Simulation summary

Calculations on AlRbS₂ (Ama2, orthorhombic) with HSE06 hybrid DFT yield a calculated largest spacing between adjacent energy levels near the Fermi level of 4.282 eV and a calculated ε(lowest unoccupied) − ε(highest occupied) of 4.282 eV.
With PET-MAD-S 1.6 (machine-learned potential), we obtain for AuCa₃In₃Si₂ (P6̄2m, hexagonal) an isotropic shear modulus μ (Hill approximation) of 38.81 GPa, an isotropic Young's modulus in the Voigt–Reuss–Hill (VRH) scheme of 94.98 GPa, a C11 of 104.7 GPa, a C12 of 34.81 GPa, a C13 of 31.45 GPa and a C33 of 110.7 GPa.
Calculations on the Fe_Ir defect in CoIrSi₂Sr₂ (P4̄m2, tetragonal) (substitution level 1/4) with r2SCAN meta-GGA yield a unit cell dimension a of 3.994 angstrom, a unit-cell parameter c of 8.928 angstrom, an average distance from the impurity site to the 4 nearest atoms of 2.224 angstrom and a relative change in volume per atom of -0.636 %.
With SevenNet-l3i5 (machine-learned potential), we obtain for Co₃Fe₃Ni (R3m, rhombohedral) a C44 of 87.23 GPa, a Hill-averaged Poisson ratio of 0.281, a longitudinal sound velocity vl (polycrystalline) of 6.179 km/s, a polycrystalline transverse sound velocity of 3.411 km/s and a ΘD (elastic) of 509.4 K.